Sn$_{2}$TiO$_{6}$ in C2, No. 5 was studied in TPSS (remark: doubtful: it includes the strain energy of another functional's geometry), where its E$_{form}$ equals -2.08 eV atom⁻¹.

Within PBEsol, SnGeBi$_{2}$Sb$_{2}$Te$_{8}$ in C2/m, No. 12 (remark: doubtful: it includes the strain energy of another functional's geometry) is found to have an E$_{form}$ of -0.16 eV atom⁻¹.

VTiNbTaSe$_{8}$ in P$\bar{1}$, No. 2 was studied in PBE (remark: doubtful: it includes the strain energy of another functional's geometry), where its E$_{form}$ equals -0.71 eV atom⁻¹.

ordered Ta$_{0.5}$Nb$_{0.5}$ in Cmme, No. 67 was studied in SevenNet-0 (machine-learned potential), where its E$_{form}$ equals -0.01 eV atom⁻¹.

Within PBE, Mg3Zn5Se6Te2 in P1 (remark: doubtful: it includes the strain energy of another functional's geometry) is found to have an E$_{form}$ of -0.79 eV atom⁻¹.

Mg3Zn4CdS8 in Pm was studied in LDA, where its E$_{form}$ equals -1.08 eV atom⁻¹.

beta-GaInO$_{3}$ was studied in PBEsol, where its E$_{form}$ equals -1.78 eV atom⁻¹.

Within PET-MAD-S 1.6 (machine-learned potential), Al$_{2}$InPAs$_{2}$ in I$\bar{4}$m2, No. 119 is found to have an E$_{form}$ of -0.55 eV atom⁻¹.

Within PBE, Li$_{2}$ClF in P4/mmm, No. 123 is found to have an E$_{form}$ of -2.24 eV atom⁻¹.

disilicon carbide in Imm2, No. 44 was studied in PBEsol (remark: doubtful: it includes the strain energy of another functional's geometry), where its E$_{form}$ equals 0.08 eV atom⁻¹.

zincblende zinc sulfide was studied in LDA (remark: doubtful: it includes the strain energy of another functional's geometry), where its E$_{form}$ equals -0.94 eV atom⁻¹. When ZnS (F-43m) is measured, the formation enthalpy is -205.98 kJ/mol (298 K, more stable of two crystalline forms).

Al$_{4}$CuIr in I422, No. 97 was studied in vdW-DF-cx (remark: doubtful: it includes the strain energy of another functional's geometry), where its E$_{form}$ equals -0.39 eV atom⁻¹.

ZnMnTe$_{2}$ in P$\bar{3}$m1, No. 164 was studied in PBE, where its E$_{form}$ equals -0.12 eV atom⁻¹.

Within vdW-DF-cx, CdPbTe$_{2}$ in R3m, No. 160 (remark: doubtful: it includes the strain energy of another functional's geometry) is found to have an E$_{form}$ of -0.12 eV atom⁻¹.

Within PBEsol, GeHfSn$_{2}$O$_{8}$ in P$\bar{4}$m2, No. 115 is found to have an E$_{form}$ of -1.86 eV atom⁻¹.

Si$_{5}$CGe$_{4}$ in R3m, No. 160 was studied in PBEsol, where its E$_{form}$ equals 0.23 eV atom⁻¹.